GFN1-xTB (tight binding) predicts that ordered Zn0.5Cd0.5Ga2O4 in F-43m (-4.5% biaxial strain in the (001) plane, other dimensions held) has an E(ε) − E(0) of 31.41 meV atom⁻¹ and an avg. in-plane stress (+ = tension) of -10.42 GPa.

PET-OMAD-S (machine-learned potential) gives InBiTe in P3m1 a wavenumber of the lowest-lying optical phonon at the Brillouin zone centre (negative if imaginary) of 22.70 1/cm.

HSE06@PBE gives WMoO6 in P4cc a calculated band gap Eg of 2.43 eV.

SevenNet-l3i5 (machine-learned potential) gives GeSiW in Cm a V/N of 14.6 Å^3/atom.